Simulation summary

Ar at the Σ5 (310)[001] symmetric tilt grain boundary in bcc Mo (one solute atom per 0.78 nm²) was studied in DFT (PBEsol) (remark: only its sign in r2SCAN was checked against measurements), where its Rice-Wang change in work of separation per solute atom, solute at its most stable site on either fracture surface (negative if embrittling) equals -6.42 eV.

polar orthorhombic (Pca21) Hf0.5Zr0.5O2 with La on 9.38% of the cation sites and V on 9.38% of the cation sites (no applied stress, random alloy modelled by one Hf13Zr13La3V3O64 SQS, single-domain, axis convention: 1 the longest axis, 3 parallel to P on the fluorite-referenced branch) was studied in r2SCAN+rVV10 (remark: the polar phase is strongly distorted), where its clamped-ion C33 equals 418 GPa.

Within RPBE on r2SCAN geometries, a substitutional Mn impurity at the Ta site in TaB2 (tantalum diboride) (P6/mmm) (remark: not checked against measurements) is found to have a heat of solution of manganese (references: bulk Mn and bulk Ta) of 0.83 eV.

Within r2SCAN+rVV10, a w-ZnO(0001) parallel-plate capacitor (RuAl(110) plates, shorted, V = 0) (8 cation layers thick, CsCl-type RuAl strained to match the film, single domain with abrupt interfaces, layers numbered along the polarization direction) (remark: not checked against measurements; the electrode is strained by up to 6.2%; an electrode reconstructed) is found to have an out-of-plane polar off-centering of cations relative to anions in cation plane 1 of 0.67 Å, an out-of-plane polar off-centering of cations relative to anions in cation plane 2 of 0.66 Å, an out-of-plane polar off-centering of cations relative to anions in cation plane 3 of 0.65 Å, an out-of-plane polar off-centering of cations relative to anions in cation plane 4 of 0.65 Å, an out-of-plane polar off-centering of cations relative to anions in cation plane 5 of 0.65 Å and an out-of-plane polar off-centering of cations relative to anions in cation plane 6 of 0.65 Å.

A substitutional Se impurity at the O site in corundum (aluminum(III) oxide) (charge +1, spin 1/2, about C2 symmetry, nucleus: O with 4 Al at 1.83 to 1.98 Å, 2.92 Å from the atom with the most spin, mean of 2 alike) was studied in HSE06 hybrid DFT (remark: this charge is never the stable one), where its ¹⁷O A-tensor eigenvalue of smallest magnitude equals -1.28 MHz, its intermediate-magnitude principal value of the ¹⁷O hyperfine tensor equals -1.31 MHz, its oxygen-17 hyperfine interaction tensor eigenvalue farthest from zero equals -7.85 MHz and its core-polarisation term of the isotropic ¹⁷O HFCC equals 1.57 MHz.

CH3CH(C)NCHCNC(CH)CH2(a) → CH3CH(C)NCHCNCCH2(a) + CH(a) on the nickel (111) surface was studied in harmonic transition-state theory on optB88-vdW//rev-vdW-DF2 (remark: the same calculation in rev-vdW-DF2 missed its lab check on barriers), where its log10 of the forward rate constant in s⁻¹ at 200 °C equals 8.4, its log10 of the forward rate constant in s⁻¹ at 300 °C equals 9.2, its log10 of the forward rate constant in s⁻¹ at 400 °C equals 9.8 and its log10 kb (s⁻¹ per site, unit coverages) at 300 °C equals 9.8.

Within r2SCAN with a full core hole, an O atom (neighbours Ga at 1.77 Å (which has 3 O), Zn at 1.96 Å (4 O), In at 2.19 Å (5 O); 3.48 Å from the defect) at an O vacancy (charge +2; the missing O was bonded to 1 Ga and 2 Zn; nearest metals Zn at 2.2 Å, Ga at 2.7 Å, Zn at 2.8 Å, Zn at 3.0 Å and Ga at 3.5 Å) in InGaZnO4 (amorphous, quench rate = 3 K/ps) (smeared by 1 eV, energy axis anchored to the peak position measured for ZnO) (remark: such values missed their lab check; a learned potential made the glass; includes a lasting rearrangement of the glass) is found to have an oxygen K-edge absorption peak energy (5th of 5 peaks) of 545.6 eV.

Within r2SCAN+rVV10, the etch step Br2(g) → Br and Br, at the surface (Br2 breaking its Br-Br bond) on bare (0001) face of hexagonal-phase La2O3 (1.20 nm² supercell) is found to have a highest occupied level of the slab relative to the vacuum level before reaction of -5.80 eV, an E_LUMO (slab, before reaction, vs. vacuum) of -1.34 eV and a shift in the cell's outward dipole moment in the adsorbed-product state, referenced to the surface before the step of -0.45 e Å.

Within DD-RSH-CAM, a substitutional Au impurity at the Ba site in tetragonal perovskite barium metatitanate (remark: the perfect host is probably unstable at 0 K; a further charge may be stable; this method missed its lab check) is found to have a highest stable charge q of 1 e and a lowest stable charge state of -1 e.

Within harmonic transition-state theory on RPBE//rev-vdW-DF2, the surface reaction Al(CH3)3(ads) + WO2Cl2(ads) → Al(CH3)3Cl(ads) + WO2Cl(ads) on W(110) (remark: a bond is so stretched that an adsorbate may be little more than its pieces; close to its periodic image, so may depend on the cell's size; only an estimate, as no saddle converged; further bonds break past the saddle) is found to have a log10 kb (s⁻¹ per site, unit coverages) at 300 °C of -11.6.

Within ωB97M-V//ωB97X-D3(BJ), the bimolecular oxidative-addition reaction between RhH(PF3)3(g) and H2(g) producing RhH3(PF3)3(g) (remark: this method missed its lab check on activation energies; DFT didn't confirm the whole path) is found to have a TS enthalpy at 298 K relative to separated reactants (singlet pathway, step 2 of 2) of -30.3 kJ/mol.

A substitutional Ag impurity at the Sn site in rutile tin(IV) oxide (P4_2/mnm) (μ_tot(q = -1) = 2 μB, μ_tot(q = -2) = 1 μB) was studied in r2SCAN meta-GGA (remark: one charge would lose its carrier to a band; this method missed its lab check), where its double acceptor level (-1/-2) above Ev equals 2.22 eV and its double acceptor level (-1/-2) below Ec equals -0.45 eV.

A substitutional Au impurity at the Zn site in cubic zinc monoselenide (lowest-energy configuration for each charge state) was studied in r2SCAN meta-GGA (remark: one charge would lose its carrier to a band; not checked against measurements), where its donor level (+1/0) above Ev equals 0.00 eV, its pressure coefficient of ε(+1/0) − EV equals -9 meV/GPa and its ∂(E_CBM − ε(+1/0))/∂P equals 75 meV/GPa.

Within harmonic transition-state theory on optB88-vdW//rev-vdW-DF2, HCOOH* → COOH* + H* on Ru(10-15) precovered with 8.9 CO/nm² (1.35 nm² surface supercell) (remark: the same calculation in rev-vdW-DF2 missed its lab check on clean surfaces' barriers; the barrier may be too high, as the path starts above the reactants' lowest state; the layer rearranges into a higher form than its reference, and a lower one may exist; the search may have missed a lower arrangement of the layer; any barrier to entering the layer is left out) is found to have a decadic logarithm of the reactive sticking coefficient at 300 °C in the absence of blocking by the layer of -1.6.

Within LAK on r2SCAN geometries, a Zn atom (bonded to 3 O; to 4 O without the defect; 1.66 Å from the defect) at an O vacancy (charge 0; the missing O was bonded to 1 In, 1 Ga and 2 Zn; nearest metals Ga at 1.4 Å, Zn at 1.6 Å, Zn at 1.7 Å, In at 2.7 Å and Zn at 3.3 Å) in amorphous 5:1:6 indium-gallium-zinc oxide (remark: such values missed their lab check; a learned potential made the glass) is found to have a nuclear quadrupole coupling constant C_Q of ⁶⁷Zn of 14.7 MHz.

An O atom (bonded to 1 In and 2 Ga; 3.48 Å from the defect) (the lower in coupling of 2 such) at an O vacancy (charge 0; the missing O was bonded to 3 Ga; nearest metals Ga at 1.6 Å, Ga at 2.0 Å, Ga at 2.1 Å, In at 3.3 Å and Ga at 3.4 Å) in a-In-Ga-O (cation ratio In:Ga = 1:2) was studied in r2SCAN meta-GGA (remark: such values missed their lab check; a learned potential made the glass; includes a lasting rearrangement of the glass; the sign means little, as η is near 1), where its ¹⁷O quadrupolar coupling constant C_Q equals -4.51 MHz and its quadrupolar asymmetry parameter ηQ equals 0.99.

Within r2SCAN+rVV10, SiH2I2 adsorbed on 4H-SiC(0001), with one H on each top Si atom (coverage 1.02 per nm², intact) (remark: not checked against measurements) is found to have an adsorption energy, defined as E(adsorbate/surface) − E(surface) − E(free adsorbate) of -0.31 eV.

Li on Ga's site next to interstitial Li in wurtzite GaN (P63mc) (charge 0, spin 1/2, about Cs symmetry, nucleus: Li with 3 N at 1.96 to 2.05 Å, 1 Li at 2.03 Å and 4 Ga at 2.43 to 2.62 Å, part of the defect, 1.96 Å from the atom with the most spin) was studied in PBEsol on HSE06 geometries, where its contact hyperfine coupling to the lithium-7 nucleus equals 2.95 MHz, its ⁷Li dipolar hyperfine coupling T (A∥ = a_iso + 2T) equals 2.43 MHz, its ⁷Li quadrupolar coupling constant CQ equals -0.25 MHz and its local spin population from Voronoi analysis equals 0.017 electrons.

Within r2SCAN meta-GGA, a complex of a substitutional F impurity at the O site and a substitutional La impurity at the Zr site in ordered Hf0.5Zr0.5O2 (Pc) (ordered alloy, lowest-energy configuration for each charge state) (remark: not checked against measurements) is found to have a defect relaxation volume for q = 0 of 13.2 Å3, a biaxial strain coefficient of the formation energy, (001) plane, tensile strain positive, charge state q = 0 of -238 meV/% and a strain derivative of the defect formation energy under uniaxial tension along [100], charge state 0 of -68 meV/%.

A substitutional Sr impurity at the Al site in wurtzite aluminium nitride (P6_3mc) (charge +2, spin 3/2, about Cs symmetry, nucleus: Al with 4 N at 1.84 to 1.91 Å, 1.91 Å from the atom with the most spin, mean of 4 alike) was studied in r2SCAN on HSE06 geometries (remark: the ground state is unsure), where its local spin population from Voronoi analysis equals -0.006 electrons.

Within r2SCAN meta-GGA, a complex of a substitutional Ca impurity at the Hf site and the Cu interstitial in monoclinic hafnium(IV) oxide (in the q = +1 charge state) (remark: such values missed their lab check, which had only other elements) is found to have an initial-state Hf 4f core-level binding energy shift relative to the pristine crystal for an atom 3.1 Å from the defect center of 0.37 eV, an initial-state Hf 4f core-level binding energy shift relative to the pristine crystal for an atom 3.4 Å from the defect center of 0.41 eV and an initial-state Hf 4f core-level binding energy shift relative to the pristine crystal for an atom 3.9 Å from the defect center of 0.45 eV.

The reaction Pb* + 2 F* + HCOOH(g) → Pb vacancy + PbF(HCOO)(g) + HF(g) at a top Pb atom (originally bonded to 7 F) on β-phase PbF2(111) (surface unit cell of 1.35 nm²) was studied in HSE06-D3(BJ)//r2SCAN+rVV10 (remark: r2SCAN+rVV10 missed its lab check on which materials etch; may include a rearrangement of the surface; the vacancy's form may be peculiar to r2SCAN+rVV10), where its total reaction energy per atom removed equals 2.94 eV.

Within r2SCAN + harmonic transition-state theory, a regular O atom near the interface of nitrided SiO2 on the polar faces of 4H-SiC (1.5 Å into the amorphous SiO2 from interface 2, the C face, (000-1), of 4H-SiC against nitrided SiO2, total charge +1, reaction: H in a bond of the channel → H on the interface's O) (remark: one path at one site in one model; only H's modes are counted; no tunnelling; not checked against measurements) is found to have a kH/kD for the forward reaction at 125 °C of 3.2, a kH/kD for the forward reaction at 400 °C of 2.1, a H/D KIE for the reverse step at 125 °C of 3.7 and a H/D KIE for the reverse step at 400 °C of 2.3.

Within DFT-LDA, KNbO3 perovskite (epitaxial (110) film, 0% in-plane biaxial strain, R3m symmetry, axes apc ≤ bpc) (remark: not checked against measurements; one mode may be slightly unstable) is found to have a mean polar displacement Δ_Nb along a of 0.080 Å, a polar displacement parallel to b averaged over niobium sites of 0.079 Å and an average c-axis polar displacement of niobium atoms of 0.079 Å.